Computed values

| formula | case | theory | remark | result |
|---|---|---|---|---|
| (101) surface of α-cristobalite SiO2 with a single-silanol density of 4.9 nm⁻² | etch step (*O)3Ti(OH) + HF(g) + H2O(g) → (*O)3TiF + H2O(g) + H2O(g) (HF replacing OH, with H2O as the proton's relay; Ti in place of the reacting Si atom), simulation cell of 1.63 nm² | r2SCAN+rVV10 | the saddle covers only a later part of the step; so low a frequency is only rough | lower bound on the transition state's imaginary frequency 90 cm-1 |
| amorphous MoO3 with 4.1 OH/nm² (model of the native oxide on Mo) | reaction OH* + EtOH → OEt* + H2O (EtOH = ethanol), A = 1.46 nm² per cell | r2SCAN+rVV10 | one patch of a glass that a learned potential made | lower bound on the transition state's imaginary frequency 157 cm-1; zero-point correction to the transition-state energy (relative to the separated reactants) -0.01 eV |